Simulation summary

Within LDA, VNi2Pd (P4/mmm) (remark: doubtful: it includes the strain energy of another functional's geometry) is found to have an enthalpy of mixing ΔH_mix from the Pm-3m end members VPd3 and VNi3 of 39.36 meV atom⁻¹.